Q: What does r2SCAN give for neutral antisite scandium on the tantalum sublattice in ScHf2TaC4 (P2/m, No. 10) (32-atom supercell, elemental reference states)?
A: The energy of formation is 1.29 eV.

Q: What does HSE06 give for a neutral Bi vacancy in BaZn2Bi2 (I4/mmm) (25-atom cell, from the pure elements) (remark: doubtful: it includes the strain energy of another functional's geometry)?
A: The energy of formation is 1.06 eV.

Task: estimate the SCAN+rVV10 result for the neutral tantalum vacancy (next to 3 Se and 3 Te) in TaWSe2Te2 (P3m1, No. 156) (36-atom supercell, elemental reference states) (remark: doubtful: it includes the strain energy of another functional's geometry).
Answer: energy of formation 2.73 eV

Task: estimate the r2SCAN result for neutral antisite iridium on the silicon sublattice (next to 3 Ir) in Ca3Ir2Si4 (C2/m, No. 12) (27-atom supercell, elemental reference states).
Answer: energy of formation 1.91 eV

Task: estimate the PBEsol result for neutral antisite thallium on the astatine sublattice in TlAt (Fm-3m, No. 225) (Tl-rich environment, 32 atoms per supercell) (remark: doubtful: the cell's symmetry or starting geometry may have kept it from a lower structure).
Answer: energy of formation 1.73 eV

Q: What does r2SCAN+SOC give for neutral antisite lanthanum on the aluminum sublattice in La6Al2O (Fm-3m, No. 225) (36-atom supercell, elemental reference states) (remark: doubtful: it includes the strain energy of another functional's geometry)?
A: The energy of formation is 1.86 eV.

Q: What does HSE06 give for the neutral oxygen vacancy (4-fold site) in Sc6BiO12 (R-3, No. 148) (38-atom supercell, elemental reference states) (remark: doubtful: it includes the strain energy of another functional's geometry)?
A: The energy of formation is -2.29 eV.

Task: estimate the HSE06 result for the neutral oxygen interstitial in ScRuGa5 (P4/mmm, No. 123) (28-atom supercell, elemental reference states) (remark: doubtful: it includes the strain energy of another functional's geometry).
Answer: energy of formation -2.16 eV

Q: What does PBEsol give for neutral antisite palladium on the yttrium sublattice in Y2PdAg (P4/mmm, No. 123) (32-atom supercell, elemental reference states)?
A: The energy of formation is 0.27 eV.

Task: estimate the LDA result for neutral antisite titanium on the aluminum sublattice in Ti3Co2Al3 (P-62m, No. 189) (24-atom supercell, elemental reference states) (remark: doubtful: it includes the strain energy of another functional's geometry).
Answer: energy of formation 1.40 eV

Task: estimate the vdW-DF2 result for the neutral lead vacancy in KPbP (P63mc, No. 186) (24-atom supercell, elemental reference states) (remark: doubtful: it includes the strain energy of another functional's geometry).
Answer: energy of formation 2.10 eV

Q: What does PBEsol give for the neutral lanthanum vacancy (next to 3 Au, 2 Ir and 1 Pd) in La8Ir3PdAu4 (R-3m, No. 166) (32-atom supercell, elemental reference states)?
A: The energy of formation is 2.62 eV.

Q: What does HSE06 give for neutral antisite aluminum on the indium sublattice in In3GaAl2N6 (R3, No. 146) (24-atom supercell, elemental reference states)?
A: The energy of formation is -3.39 eV.

Task: estimate the PET-MAD-S 1.6 (machine-learned potential) result for a neutral Al vacancy in ScAu2Al (Fm-3m) (32-atom cell, from the pure elements).
Answer: energy of formation 1.56 eV

Task: estimate the HSE06 result for a neutral Ge vacancy (next to 3 Ge and 1 Si) in Ge2Si (P-3m1) (24-atom cell, Ge-rich) (remark: doubtful: it includes the strain energy of another functional's geometry).
Answer: energy of formation 3.05 eV

Q: What does HSE06 give for the neutral boron interstitial in MgPtPd4 (Cmmm, No. 65) (36-atom supercell, elemental reference states) (remark: doubtful: it includes the strain energy of another functional's geometry)?
A: The energy of formation is -1.51 eV.

Q: What does LDA give for a neutral Ge-on-Te antisite (site 1 of 5) in Ge8S3Te5 (Pm) (32-atom cell, from the pure elements) (remark: doubtful: it includes the strain energy of another functional's geometry)?
A: The energy of formation is 1.30 eV.

Q: What does PBEsol give for the neutral tellurium vacancy (next to 4 Cd) in Cd4ZnTe5 (I-4, No. 82) (30-atom supercell, elemental reference states)?
A: The energy of formation is 2.57 eV.

Task: estimate the PBEsol result for the neutral zinc vacancy in V4ZnC2S (P-6m2, No. 187) (32-atom supercell, elemental reference states).
Answer: energy of formation 2.28 eV

Q: What does HSE06 give for neutral antisite palladium on the calcium sublattice in Ca2Pd3AuSi4 (P-4m2, No. 115) (30-atom supercell, elemental reference states) (remark: doubtful: it includes the strain energy of another functional's geometry)?
A: The energy of formation is 2.00 eV.

Task: estimate the r2SCAN+rVV10 result for the neutral palladium vacancy (site 1 of 3) in Fe4PtPd3 (Cmmm, No. 65) (32-atom supercell, elemental reference states) (remark: doubtful: it includes the strain energy of another functional's geometry).
Answer: energy of formation 2.33 eV

Q: What does r2SCAN give for the neutral niobium vacancy (site 3 of 3) in TaNb7 (I4/mmm, No. 139) (Ta-rich environment, 32 atoms per supercell)?
A: The energy of formation is 3.03 eV.

Task: estimate the MACE-MPA-0 (machine-learned potential) result for the neutral boron interstitial in Mn2ZnGa (P4/mmm, No. 123) (32-atom supercell, elemental reference states).
Answer: energy of formation 0.35 eV

Q: What does PBEsol give for neutral antisite sulfur on the tin sublattice in SnSTe (I41md, No. 109) (24-atom supercell, elemental reference states) (remark: doubtful: this method may have relaxed the cell to another structure than the given one)?
A: The energy of formation is 1.63 eV.